We ran r2SCAN+rVV10 on francium potassium iodide (FrK3I4) [No. 13] and found that its nearest-neighbour bond length d(K–I) is 3.43 Å and its nearest-neighbour bond length d(Fr–I) is 3.78 Å.